NiRh2Pt (P4/mmm) by r2SCAN => width of hyperbolic range 0.00 eV, mean interband ε2 from 800 to 2500 nm 66
FeRh2Pd (R-3m) by r2SCAN => width of hyperbolic range 0.00 eV, mean interband ε2 from 800 to 2500 nm 65
ScZr5Rh6 (Cmmm) by r2SCAN => width of hyperbolic range 0.00 eV, mean interband ε2 from 800 to 2500 nm 22
Sc2NiPt2 (Immm) by r2SCAN => width of hyperbolic range 0.00 eV, mean interband ε2 from 800 to 2500 nm 30
Mg4PdIn2 (Cmmm) by r2SCAN => width of hyperbolic range 0.00 eV, mean interband ε2 from 800 to 2500 nm 47
YCu2Ga3 (P6/mmm) by r2SCAN => width of hyperbolic range 0.00 eV, mean interband ε2 from 800 to 2500 nm 24
La3Cu9Zn2 (Immm) by r2SCAN => width of hyperbolic range 0.00 eV, mean interband ε2 from 800 to 2500 nm 47
CaLaPd5As2 (P4/mmm) by r2SCAN => width of hyperbolic range 0.00 eV, mean interband ε2 from 800 to 2500 nm 35